Simulation summary

According to WC, LaNaS6Sn2 in P4/mmm has a formation energy of -0.87 eV per atom.

At the r2SCAN+rVV10 level, La2O6PbZr in R-3 shows a volume of 16.1 Å³ per atom.